Calculated properties

r2SCAN+rVV10 gives a Fe atom occupying a Ti lattice site (Fe_Ti) (6-fold site) in BaSrTi2O6 (BST 50/50) (P4mm, tetragonal) (1 in 6) a net spin moment of the cell of 4 μB and a largest spin moment on one atom of 3.161 μB.
PW91 predicts that a Si atom occupying a Sb lattice site (Si_Sb) (next to 6 Se) in a sheet of Sb2Se2Te (under -1.6% of biaxial strain in its plane, 12.5% Si) (remark: doubtful) has a net spin moment of the cell of 0.314 μB and a largest spin moment on one atom of 0.049 μB.
r2SCAN+D3(BJ) gives an As atom occupying a Se lattice site (As_Se) (site 8 of 9) in Cd10SSe9 (P1, triclinic) (1 in 18) (remark: doubtful: the moment doesn't fit the electron count, so bands are partly filled on this k-mesh) a net spin moment of the cell of 0.778 μB and a largest spin moment on one atom of 0.205 μB.
r2SCAN predicts that a N atom occupying an O lattice site (N_O) (site 3 of 3) in thortveitite-type indium digermanate (C2/m, monoclinic) (1 in 21) has a net spin moment of the cell of 1 μB.
r2SCAN gives an In atom occupying a Mg lattice site (In_Mg) (4-fold site) in magnesium hafnium oxide Mg2Hf3O8 (P63mc, hexagonal) (1 in 4) (remark: doubtful: the moment doesn't fit the electron count, so bands are partly filled on this k-mesh) a net spin moment of the cell of 0.874 μB and a largest spin moment on one atom of 0.311 μB.
PBEsol predicts that a Cr atom occupying a Co lattice site (Cr_Co) in Cu2CoSnS4 (copper cobalt tin sulphide) (I-42m, tetragonal) (1 in 4) (remark: doubtful: the moment doesn't fit the electron count, so bands are partly filled on this k-mesh) has a net spin moment of the cell of 0.738 μB and a largest spin moment on one atom of 2.682 μB.
PBE gives an In atom occupying a Si lattice site (In_Si) in 3C-carborundum (F-43m, cubic) (1 in 16) (remark: doubtful) a net spin moment of the cell of 0.302 μB and a largest spin moment on one atom of 0.022 μB.
r2SCAN gives a neutral Zn vacancy defect (Vac_Zn) (next to 4 S) in Mg3Zn3S5Se (P3m1, trigonal) (36-atom cell) (remark: doubtful: the moment doesn't fit the electron count, so bands are partly filled on this k-mesh) a net spin moment of the cell of 1.847 μB and a largest spin moment on one atom of 0.266 μB.
r2SCAN predicts that a Nb atom occupying a Ti lattice site (Nb_Ti) in HfTiO4 (hafnium titanate) (I41md, tetragonal) (1 in 6) has a net spin moment of the cell of 0.999 μB and a largest spin moment on one atom of 0.277 μB.
RPBE predicts that a neutral Ge vacancy defect (Vac_Ge) (site 8 of 8) in Ge2Si (P3m1, trigonal) (36-atom cell) (remark: doubtful) has a net spin moment of the cell of 0.141 μB and a largest spin moment on one atom of 0.025 μB.
r2SCAN gives Sb substituting for Si (site 3 of 3) in SiO2 (C2) (1 in 8) a net spin moment of the cell of 1 μB and a largest spin moment on one atom of 0.199 μB.
LDA gives a Sb atom occupying a Cd lattice site (Sb_Cd) in CdCl2 (cadmium dichloride) (R-3m, rhombohedral) (25% Sb) a net spin moment of the cell of 1 μB and a largest spin moment on one atom of 0.448 μB.